Computed values

| crystal | system | functional | remark | result |
|---|---|---|---|---|
| AlCl3 on clean Cu(110) | undissociated, 0.93 molecules/nm² | rev-vdW-DF2 | the same calculation in r2SCAN+rVV10 missed its lab check | adsorption energy (against half a free Al2Cl6 molecule) -1.39 eV |
| AlMe2Cl adsorbed on α-cristobalite SiO2(101) with 4.9 F per nm² | coverage 0.61 per nm², intact | rev-vdW-DF2//r²SCAN+rVV10 | not checked against measurements | adsorption energy (against half a free [AlMe2Cl]2 molecule) 0.15 eV |
| AlCl3* on bixbyite Y2O3(111) fluorinated with 3.1 bridging F per nm² | undissociated, 0.52 molecules/nm² | rev-vdW-DF2//r²SCAN+rVV10 | not checked against measurements | adsorption energy (against half a free Al2Cl6 molecule) -2.55 eV |
| AlCl3 on bare (11-20)-oriented 4H-SiC | undissociated, 0.93 molecules/nm² | HSE06-D3//r²SCAN+rVV10 | the same calculation in r2SCAN+rVV10 missed its lab check | adsorption energy (against half a free Al2Cl6 molecule) -3.25 eV |
| AlMe2Cl adsorbed on Si(111), with one CH3 on each top Si atom | undissociated, 0.87 molecules/nm² | r²SCAN+rVV10 | not checked against measurements | adsorption energy (against half a free [AlMe2Cl]2 molecule) 0.24 eV |
| one He atom on free-standing pristine monolayer InSe | - | HSE06-D3(BJ) on r²SCAN+rVV10 geometries | r2SCAN+rVV10 missed its lab check on the few such cases measured | adsorption energy (in its physisorption well, negative if bound) -0.027 eV; energy relative to the free gas (in its well within the opening) 0.53 eV |
| AlMe2Cl adsorbed on diamond(111), with one H on each top C atom | undissociated, 1.14 molecules/nm² | HSE06-D3//r²SCAN+rVV10 | not checked against measurements | adsorption energy (against half a free [AlMe2Cl]2 molecule) 0.20 eV |
| AlMe3 adsorbed on GaN(0001), with OH on three in four of the top Ga atoms and H2O on the rest | coverage 0.95 per nm², intact | HSE06-D3//r²SCAN+rVV10 | not checked against measurements; the slab has an unscreened polarization field; the surface is metastable, as it has a lower form; at best metastable, as a reacted form is lower in r2SCAN+rVV10 | adsorption energy (against half a free Al2Me6 molecule) -0.84 eV |
| AlCl3 on fluorinated β-phase Ga2O3(010) with terminal and bridging F densities of 2.9 and 8.7 nm⁻² | undissociated, 0.73 molecules/nm² | RPBE-D3//r²SCAN+rVV10 | not checked against measurements; the surface is metastable, as it has a lower form | adsorption energy (against half a free Al2Cl6 molecule) -1.25 eV |
| AlCl3 on TiN(111) with θ(O) = 1 ML in the next N lattice positions and θ(H) = 1/3 ML on top of the O | undissociated, 1.08 molecules/nm² | vdW-DF2 | not checked against measurements; an idealized termination | adsorption energy (against half a free Al2Cl6 molecule) -1.57 eV |
| BH3 adsorbed on bare CoSi2(111), ending in a Si-Co-Si trilayer | coverage 0.91 per nm², intact | r²SCAN+rVV10 | not checked against measurements | adsorption energy (against half a free B2H6 molecule) -0.59 eV |
| one Ar atom on free-standing graphene with a divacancy whose 4 rim atoms are replaced by N | - | RPBE-D3(0) on r²SCAN+rVV10 geometries | r2SCAN+rVV10 missed its lab check on the few such cases measured | adsorption energy (in its physisorption well, negative if bound) -0.098 eV |
| AlMe3 adsorbed on hydroxylated wurtzite ZnO(10-10), with 3.0 terminal OH, 3.0 bridging OH and 3.0 H2O per nm² | undissociated, 0.75 molecules/nm² | ωB97M-V//r²SCAN+rVV10 | not checked against measurements; a bond of the surface opens | adsorption energy (against half a free Al2Me6 molecule) -1.11 eV |
| one HF molecule on free-standing monolayer 1H-MoS2 with one Mo vacancy | - | RPBE-D3(0) on r²SCAN+rVV10 geometries | r2SCAN+rVV10 missed its lab check on the few such cases measured | adsorption energy (in its physisorption well, negative if bound) -0.260 eV |
| one Xe atom on free-standing monolayer h-BN with a four-atom hole (one N and its three neighbours) whose 6 rim atoms are replaced by O | - | rev-vdW-DF2 on r²SCAN+rVV10 geometries | r2SCAN+rVV10 missed its lab check on the few such cases measured | adsorption energy (in its physisorption well, negative if bound) -0.171 eV |
| adsorbed O atom on TaSi2(10-12) with Si termination | oxygen coverage of 1.0 nm⁻², most stable position | RPBE on rescaled rev-vdW-DF2 geometries | the same calculation in rev-vdW-DF2 missed its lab check on pure metals | adsorption energy (O taken from gaseous H2O minus H2, negative if exothermic) -1.08 eV |
| AlMe3 adsorbed on β-Si3N4(0001) with 6.0 F and 6.0 NH per nm² | undissociated, 0.67 molecules/nm² | r²SCAN+rVV10 | not checked against measurements; at best metastable, as a reacted form is lower in r2SCAN+rVV10 | adsorption energy (against half a free Al2Me6 molecule) -0.17 eV |
| atomic Cl on the Si-terminated tetragonal MoSi2(112) surface | 1.2 Cl atoms/nm², most stable site | rev-vdW-DF2 | this method missed its lab check on pure metals | adsorption energy (Cl taken from gaseous HCl minus ½ H2, negative if exothermic) -1.52 eV |
| AlCl3 adsorbed on bare Si0.5Ge0.5(100), with buckled dimers (p(2×2)) | coverage 0.82 per nm², intact | r²SCAN+rVV10 | this method missed its lab check; one random arrangement of the alloy | adsorption energy (against half a free Al2Cl6 molecule) -1.31 eV |
| AlMe2Cl adsorbed on fluorinated α-Al2O3(0001), with 5.1 terminal F and 5.1 bridging F per nm² | undissociated, 0.73 molecules/nm² | HSE06-D3//r²SCAN+rVV10 | not checked against measurements | adsorption energy (against half a free [AlMe2Cl]2 molecule) -1.08 eV |
| N/Al3Sc(111) (Al–Sc-terminated surface) | nitrogen coverage of 1.1 nm⁻², most stable position | RPBE on rescaled rev-vdW-DF2 geometries | the same calculation in rev-vdW-DF2 missed its lab check on pure metals | adsorption energy (N taken from gaseous NH3 minus 3/2 H2, negative if exothermic) -0.02 eV |
| single He atom on freestanding graphene with one C monovacancy | - | RPBE-D3(0) on r²SCAN+rVV10 geometries | r2SCAN+rVV10 missed its lab check on the few such cases measured | adsorption energy (in its physisorption well, negative if bound) -0.023 eV |
| atomic N on the Si-terminated tetragonal WSi2(112) surface | nitrogen coverage of 1.2 nm⁻², most stable position | rev-vdW-DF2 | this method missed its lab check on pure metals | adsorption energy (N taken from gaseous NH3 minus 3/2 H2, negative if exothermic) -0.13 eV |
| H-covered InP(001)-2×2 | reaction As4(g) → As4* (adsorption of a growth species), one H on each dimer, 1.39 nm² cell | r²SCAN+rVV10 | not checked against measurements | adsorption energy (negative if bound) -0.64 eV |